Q: What does LAK + Landauer transport give for Sc at the Σ5 (210)[001] symmetric tilt grain boundary in fcc Rh (occupying Rh lattice sites, 3.1 solutes per nm²) (remark: the same calculation in r2SCAN missed its lab check on pure metals' clean boundaries; may not be converged)?
A: The added area-specific resistance vs. the undoped boundary is 0.174 fΩ m², the specific resistance is 0.475 fΩ m², the R̄ is 53.0 % and the area-normalized Landauer conductance is 1.114 ×10¹⁵ S/m².

Task: estimate the r²SCAN result for CsCl-structured RuAl(110) with 1 S adatom/cell (surface cell area 101 Å²) (remark: not checked against measurements).
Answer: fraction of reflected electrons with conserved in-plane wavevector 0.67 and interband reflection fraction for electrons 0.36

Q: What does B2GP-PLYP-D3(BJ)//ωB97X-D3(BJ) give for the gas-phase dissociation CH2NMe2 → NMe2 + CH2 (parent molecule: dimethylaminomethyl radical) (remark: not checked against measurements)?
A: The bond cleavage energy at 0 K is 4.07 eV.

Task: estimate the ωB97M-V/SMD//B3LYP-D4 result for aqueous-phase Ge–H bond breaking by the OH⁻ ion in Ge(GeH<sub>3</sub>)<sub>3</sub>-H (a molecular model of germanium) (3 additional explicit H₂O, etchant at 1 mol L⁻¹, alternative pathway (direct, no adduct) rather than the lowest found) (remark: this method missed its lab check; ωB97M-V's barriers for Ge and SiGe are far above those from measured etch rates).
Answer: Gibbs energy of activation at 25 °C taken as the largest increase from the reactants or any preceding minimum 131.7 kJ mol⁻¹

Q: What does r2SCAN+rVV10 give for the reaction Si-H + NH3 → Si-NH2 + H2 of one molecule with one Si-H bond in hydrogenated amorphous silicon nitride (SiN:H) with 20% H (modelled as Si44N62H26) (at one 1.48 Å bond picked for a low transition state, with the attacked Si bonded to H at 1.48, N at 1.78, N at 1.81 and N at 1.82 Å, and the leaving H to 1 Si) (remark: this method missed its lab check on reaction energies; the glass is a bond-switching model)?
A: The energy change on reaction (starting from the free gas and the empty glass, by-product lost to the gas phase, negative if energetically favoured) is -0.91 eV.

Task: estimate the harmonic transition-state theory on rev-vdW-DF2 result for the reaction SiH2N(C(CH3)(NCH3))(CH3)* → Me-amd* + SiH2* on Ru(0001) (Me-amd: N,N'-dimethylacetamidinate) (remark: this method missed its lab check on barriers).
Answer: decadic logarithm of the forward rate coefficient in s⁻¹ at 200 °C 10.3, decadic logarithm of the forward rate coefficient in s⁻¹ at 300 °C 11.0, decadic logarithm of the forward rate coefficient in s⁻¹ at 400 °C 11.5 and log10 of the site-normalized backward rate constant in s⁻¹ at unit coverages, 300 °C 8.1

Q: What does PBEsol give for C_O in the Mo(110)/a-SiO<sub>2</sub>/Mo(110) stack with 1.8 excess O per nm² (1.4 Å from the terminating plane of the electrode at interface 1, local bonding 2 Mo + 1 Si, density per area 8.9×10¹³ cm⁻²) (remark: one site in one model; includes a wider rearrangement of the stack; only its sign was checked against measurements)?
A: The ΔΦ<sub>e</sub>, positive for increasing effective work function is 0.09 eV.

Q: What does scalar-relativistic LDA give for the B–Cu pair (neutral atoms, isolated) (lowest state found, referenced to the free atoms) (remark: not checked against measurements)?
A: The potential energy of interaction with the atoms 0.8 Å apart is 51.43 eV, the potential energy of interaction with the atoms 0.9 Å apart is 29.89 eV, the potential energy of interaction with the atoms 1 Å apart is 17.40 eV, the potential energy of interaction with the atoms 1.1 Å apart is 9.680 eV, the potential energy of interaction with the atoms 1.2 Å apart is 4.635 eV and the potential energy of interaction with the atoms 1.3 Å apart is 1.279 eV.

Q: What does HSE06 on r2SCAN geometries give for an O atom (bonded to 2 Ga and 1 Zn at 1.83 to 1.92 Å) in low-density a-InGaZnO<sub>4</sub> (ρ = 5.24 g/cm³) (non-defective cell, melt-quench realization 2) (remark: such values missed their lab check; a learned potential made the glass)?
A: The ¹⁷O quadrupolar coupling constant C_Q is 5.56 MHz.

Q: What does r²SCAN give for a Ga atom (bonded to 5 O; 3.41 Å from the defect) at an O vacancy holding one H (charge -1; as H on metal; the missing O was bonded to 2 In and 2 Ga; nearest metals Ga at 1.8 Å, Ga at 2.2 Å, In at 2.3 Å, In at 2.3 Å and Ga at 3.4 Å) in amorphous In-Ga-Zn oxide (In:Ga:Zn = 4:1:1) (remark: such values missed their lab check; a learned potential made the glass; the structure isn't a minimum in HSE06; it may ionize in a larger cell; metals trap two of the electrons, and in HSE06 such forms are almost never as stable as charge +1)?
A: The ⁷¹Ga QCC (C_Q) is 14.5 MHz and the quadrupolar asymmetry parameter η<sub>Q</sub> is 0.46.

Task: estimate the PBEsol on r2SCAN+rVV10 geometries result for Zn-doped anatase TiO<sub>2</sub> with 2 Zn substituting for Ti and 2 oxygen vacancies per 8 formula units (lowest-energy configuration found, zero stress, space group P21, axes of the ideal anatase cell with a ≤ b) (remark: not checked against measurements; the anatase cell is probably only metastable; the anatase cell is partly reconstructed).
Answer: mean Z*<sub>aa</sub>(Ti) 5.24 e, mean Born effective charge Z*<sub>bb</sub> of Ti 5.20 e, average Born effective charge of Ti along the c axis 5.33 e, mean Z*<sub>aa</sub>(Zn) 2.44 e, mean Born effective charge Z*<sub>bb</sub> of Zn 2.35 e and average Born effective charge of Zn along the c axis 2.56 e

Task: estimate the unimolecular rate theory on ωB97M(2)//PBE0-D3(BJ) result for gaseous CH3CN (p = 10 Pa, p(N<sub>2</sub>) = 100 Pa) (remark: the same calculation in ωB97M-V missed its lab check on main-group rates; faster routes may be missing).
Answer: common logarithm of the upper bound to the total one-step unimolecular thermal decomposition rate in s⁻¹ at 100 °C -41.0, common logarithm of the upper bound to the total one-step unimolecular thermal decomposition rate in s⁻¹ at 200 °C -29.2, common logarithm of the upper bound to the total one-step unimolecular thermal decomposition rate in s⁻¹ at 300 °C -21.6 and common logarithm of the upper bound to the total one-step unimolecular thermal decomposition rate in s⁻¹ at 400 °C -16.3